Computed values

| Crystal | System | Functional | Remark | Result |
|---|---|---|---|---|
| single S_Si defect 5.3 Å beneath the Si-terminated ZrSi2(021) surface | axis convention c < a < b | BEEF-vdW on rescaled rev-vdW-DF2 geometries | the same calculation in rev-vdW-DF2 missed its lab check on pure metals | substitution energy of S for Si (S referenced to gas-phase H2S minus H2, Si to solid Si) 0.16 eV |
| Cu in place of one Ti atom 0.2 Å below the TiN(100) surface | - | r2SCAN+rVV10 on rescaled rev-vdW-DF2 geometries | the same calculation in rev-vdW-DF2 missed its lab check on pure metals | substitution energy E_sub (Cu on the Ti site, elemental solid reference states) 4.25 eV; segregation energy E_seg with respect to the same type of site at a depth of 4.2 Å (negative if this site is favoured) -0.37 eV |
| Zr in place of one Al atom 2.1 Å below the Al/Ru-terminated RuAl(110) surface | - | rev-vdW-DF2 | this method missed its lab check on pure metals | substitution energy E_sub (Zr on the Al site, elemental solid reference states) -0.19 eV; segregation energy E_seg with respect to the same type of site at a depth of 4.2 Å (negative if this site is favoured) -0.10 eV |
| Ag-substituted C54-TiSi2(131) (one Ti site, 0.6 Å below the Si/Ti-terminated surface) | lattice parameters a < b < c | r2SCAN+rVV10 on rescaled rev-vdW-DF2 geometries | the same calculation in rev-vdW-DF2 missed its lab check on pure metals | substitution energy E_sub (Ag on the Ti site, elemental solid reference states) 2.46 eV; segregation energy E_seg with respect to the same type of site at a depth of 4.6 Å (negative if this site is favoured) -0.82 eV |
| Pd substituting for one Si atom in the top layer of the Ni/Si-terminated NiSi(010) surface | b < a < c setting | rev-vdW-DF2 | this method missed its lab check on pure metals | substitution energy E_sub (Pd on the Si site, elemental solid reference states) 0.51 eV; segregation energy E_seg with respect to the same type of site at a depth of 5.0 Å (negative if this site is favoured) -0.94 eV |
| Mo(321) (stepped surface) with Rh on one top-plane Mo site | - | RPBE on rescaled rev-vdW-DF2 geometries | the same calculation in rev-vdW-DF2 missed its lab check on pure metals | substitution energy E_sub (Rh on the Mo site, elemental solid reference states) -0.76 eV; segregation energy E_seg with respect to the same type of site at a depth of 4.0 Å (negative if this site is favoured) -1.22 eV |
| substitutional Zr at a site 4.1 Å below the Cu(111) surface | - | r2SCAN+rVV10 on rescaled rev-vdW-DF2 geometries | the same calculation in rev-vdW-DF2 missed its lab check on pure metals | substitution energy E_sub (Zr on the Cu site, elemental solid reference states) 0.71 eV |
| one niobium atom replacing a host atom 3.4 Å beneath the (100) face of ferromagnetic nickel | - | RPBE on rescaled rev-vdW-DF2 geometries | the same calculation in rev-vdW-DF2 missed its lab check on pure metals | substitution energy of Nb for Ni relative to solid Nb and ferromagnetic bulk Ni -0.68 eV; segregation energy E_seg with respect to the same type of site at a depth of 5.2 Å (negative if this site is favoured) 0.02 eV |